Simulation summary

* bismuth(III) telluride in R$\bar{3}$m, #166, isolated sheet, 3 ML: HSE03 calculated direct band gap 0.662 eV [lab value: bulk Bi2Te3 (R-3m): smallest direct gap = 0.18 eV]
* GeSi$_{3}$ in P2/m, #10, (001) face, hydrogen-terminated film, 13.5 Å thick: HSE06@PBE calculated direct band gap 1.333 eV
* Al$_{2}$InPAs$_{2}$ in Cm, #8, (010) face, 6.1 Å thick film: PBE+D4 calculated direct band gap 0.756 eV
* tetragonal BiOCl in P4/nmm, sheet, 2 layers: HSE06@PBE calculated direct band gap 4.310 eV [lab value: bulk BiOCl (P4/nmm): smallest direct gap = 3.5 eV (298 K, optical absorption)]